Computed values

AlSr2NbO6 in I4/mmm, P4/mmm order with 100% unlike pairs | r²SCAN | energy relative to the P4/mmm order with 33% unlike pairs: -61.48 meV/atom
Al₂CoFe in P4/mmm, P4/mmm ordering, 67% unlike pairs | LDA | energy relative to the P4/mmm order with 33% unlike pairs: -3.604 meV/atom
barium iron tantalate in P4/mmm, P4/mmm ordering, 67% unlike pairs | mBEEF (remark: not the ground state; doubtful: it includes the strain energy of another functional's geometry) | energy relative to the P4/mmm order with 33% unlike pairs: -10.92 meV/atom